Simulation summary

Crystal & Case & Functional & Remark & Result \\
\hline
clean RuAl(110) & surface Ru atom (bonded to H, 6 Al and 4 Ru; level with the adsorbate-free surface's top heavy atom) beside reacted Si(OEt)4 (split into C6H15O3Si (on Al and Ru) and C2H5O (on Al and Ru)), 1.00 nm⁻² coverage & r2SCAN ΔSCF on r2SCAN+rVV10 geometries & its lab check passed, but had no case like this; its calibration, in a metal, may not carry over; other products may be lower & ruthenium 3d5/2 electron binding energy below the Fermi level after calibration against a single experimental peak 278.43 eV \\
bare Ru(0001) surface & surface Ru atom (bonded to 9 Ru, and to N of the adsorbate; 0.1 Å above the adsorbate-free surface's top heavy atom) beside intact adsorbed N2, 0.99 nm⁻² coverage & PBEsol ΔSCF on r2SCAN+rVV10 geometries & - & ruthenium 3d5/2 electron binding energy below the Fermi level after calibration against a single experimental peak 279.90 eV; Ru 3d5/2 BE shift from the substrate signal -0.10 eV \\